Relaxed structures from a DFT study of the gas-phase abstraction Cu(dmap)2 + OH → Cu(CH3N(CH3)CHCH(CH3)O)(dmap) + H2O; dmap: 1-dimethylamino-2-propoxide

They can include metastable forms and fragments. Learned potentials proposed many of the starting structures.

The products' complex (10 C, 1 Cu, 25 H, 2 N and 3 O atoms, singlet), relaxed in ωB97X-D3(BJ):
41
pbc="F F F"
Cu 0.446 0.202 -0.196
C -2.156 -0.021 2.939
H -2.192 -1.083 3.225
H -2.284 0.591 3.847
H -2.999 0.175 2.257
C -0.834 0.28 2.235
H -0.015 0.087 2.964
O -0.684 -0.534 1.106
C -0.766 1.76 1.827
H -1.662 1.984 1.228
H -0.772 2.426 2.714
N 0.405 2.012 0.977
C 1.655 2.061 1.733
H 2.497 2.133 1.03
H 1.683 2.929 2.422
H 1.776 1.141 2.321
C 0.26 3.193 0.132
H -0.659 3.107 -0.467
H 1.113 3.245 -0.56
H 0.212 4.127 0.726
C 2.971 -1.364 -1.834
H 3.804 -0.739 -2.189
H 3.059 -1.465 -0.74
H 3.056 -2.364 -2.292
C 1.652 -0.692 -2.192
H 1.562 -0.666 -3.298
O 1.533 0.595 -1.63
C 0.477 -1.398 -1.559
H 0.651 -2.189 -0.82
H -0.308 -2.14 1.262
N -0.738 -1.431 -2.139
C -1.155 -0.39 -3.063
H -1.927 -0.789 -3.736
H -0.31 -0.021 -3.653
H -1.576 0.464 -2.499
C -1.836 -2.078 -1.429
H -2.362 -1.346 -0.794
H -1.443 -2.869 -0.779
H -2.536 -2.508 -2.162
O -0.051 -3.099 1.149
H 0.452 -3.324 1.938

The reactants' complex (10 C, 1 Cu, 25 H, 2 N and 3 O atoms, singlet), relaxed in ωB97X-D3(BJ):
41
pbc="F F F"
Cu 0.324 -0.899 -0.137
C 0.057 -0.569 -4.154
H 0.751 -0.162 -4.908
H -0.835 0.076 -4.103
H -0.263 -1.57 -4.478
C 0.716 -0.66 -2.782
H 1.614 -1.309 -2.877
O -0.192 -1.194 -1.857
C 1.145 0.704 -2.256
H 0.276 1.377 -2.295
H 1.977 1.163 -2.821
N 1.514 0.547 -0.829
C 2.857 -0.047 -0.665
H 3.029 -0.219 0.405
H 2.91 -1.008 -1.193
H 3.628 0.632 -1.071
C 1.456 1.823 -0.106
H 0.469 2.277 -0.251
H 1.606 1.623 0.962
H 2.233 2.51 -0.484
C 0.286 -0.102 3.819
H 0.147 0.981 3.668
H 1.338 -0.279 4.09
H -0.347 -0.417 4.663
C -0.071 -0.886 2.555
H 0.058 -1.962 2.773
O 0.829 -0.498 1.549
C -1.559 -0.702 2.124
H -2.158 -0.291 2.963
H -1.96 -1.691 1.881
N -1.712 0.129 0.926
C -2.878 -0.247 0.139
H -2.792 -1.303 -0.152
H -3.831 -0.097 0.688
H -2.907 0.355 -0.783
C -1.725 1.545 1.252
H -2.592 1.818 1.89
H -0.805 1.813 1.787
H -1.782 2.144 0.329
O -0.28 -2.533 0.304
H -0.533 -2.872 -0.566
